Calculated properties

formula & symmetry & case & method & remark & IP [eV] \\
\hline
SrReF6 & Fm-3m & (001) surface, 13.0 Å film & HSE & - & 6.75 \\
Na2AgCl3 & Immm & (001) surface, 11.7 Å film & mBEEF & - & 5.57 \\
GaNiO3 & R-3 & (100) surface plane, 8.2 Å slab & r²SCAN & - & 7.19 \\
CdMgTe2 & R3m & (11-20) surface plane, 9.2 Å slab & DFT-LDA & - & 5.69 \\
ZrSeHI & R3m & sheet, 2 layers & HSE06+D3(BJ) & doubtful & 3.37 \\
SbS2 & C2/m & sheet, 2 layers & HSE06+D3 & - & 5.19 \\
MgZrN2 & Pnma & (100) surface, 9.6 Å film & r2SCAN+D3(BJ)-ATM & - & 4.31 \\
Zn3SSeTe & Imm2 & (100) surface plane, 4.0 Å slab & HSEsol & - & 5.79 \\